First-principles data

1. HZO (space group Pc), $\mathrm{W_{Hf}}$–$\mathrm{Va_{Hf}}$, polar orthorhombic phase, Hf and Zr in alternate (001) planes, charge -1, spin 1/2, about C1 symmetry, nucleus: W with 7 O at 1.74 to 2.30 Å, part of the defect, 3.67 Å from the atom with the most spin: PBEsol on HSE06 geometries (remark: transition-metal guests' couplings missed their lab check; this charge is never the stable one; the isotropic part lacks core polarization) axial ¹⁸³W hyperfine coupling b (A∥ = a + 2b) -0.06 MHz